DFT results

Crystal & Case & Method & Remark & E_upright/heaped − E_flat [eV] \\
\hline
a 3-atom Cu cluster on θ-TaN(0001), with a full layer of NH in the places of the next N & unreacted with the surface & PBEsol & the same calculation in r2SCAN+rVV10 missed its lab check; rests on an intact structure that is metastable against reacting with the surface; an idealized termination & -1.00 \\